Calculated properties

EuLu$_{2}$O$_{4}$ (europium lutetium oxide) in Pnma, U: 5, valence: 2, element: Eu / r2SCAN+U, with Eu²⁺ and U = 5 eV / uppermost filled 4f level position calculated with r2SCAN + Hubbard U 1.6 eV / lowest empty 4f level in r2SCAN+U 12.20 eV
Sr$_{3}$EuO$_{4}$ (strontium europium oxide) in Cmmm, U: 5, valence: 2 / r2SCAN+U, with Eu²⁺ and U = 5 eV / uppermost filled 4f level position calculated with r2SCAN + Hubbard U 2.1 eV / lowest empty 4f level in r2SCAN+U 12.70 eV